diamond (C), Ge_C-N_C complex, charge 0, spin 1/2, about Cs symmetry, nucleus: C with 4 C at 1.53 to 1.55 Å, 2.35 Å from the atom with the most spin by PBEsol on HSE06 geometries → isotropic HFCC for ¹³C 21.3 MHz, ¹³C anisotropic hyperfine parameter b (A∥ = a + 2b) 1.68 MHz, spin density integrated over the atom's Voronoi cell 0.018 electrons
4H-SiC, point defect Ru_Si, 4H polytype, charge -1, spin 1/2, on the hexagonal site of Si, about Cs symmetry, nucleus: C with 4 Si at 1.88 to 1.90 Å, 4.77 Å from the atom with the most spin by DD-PBE0 on HSE06 geometries → isotropic HFCC for ¹³C 14.3 MHz, ¹³C anisotropic hyperfine parameter b (A∥ = a + 2b) 1.15 MHz, spin density integrated over the atom's Voronoi cell 0.013 electrons